Simulation summary

crystal, space group, system, theory, theoretical band-gap energy [eV]
InMg2SnSr(100) slab, I4mm, 4.7-Å-thick slab, HISS, 0.00
Po3Ra2Sr, P-3m1, -, HISS, 2.37